Q: What does r2SCAN give for AlNbO4 (aluminum niobium oxide) (P-4m2)?
A: The volume is 9.8 Å3/atom.

Q: What does PBEsol give for CGeTi2 MAX phase (P63/mmc) (+1% uniaxial strain along [0001])?
A: The volume is 13.1 Å3/atom.

Task: estimate the optB88-vdW result for GeO2Sn (P4/nmm).
Answer: volume 17.2 Å3/atom

Task: estimate the PET-MAD-S 1.6 (machine-learned potential) result for HfZrN2 (hafnium zirconium nitride) (P-6m2) (-2% uniaxial strain along [0001]).
Answer: volume 11.6 Å3/atom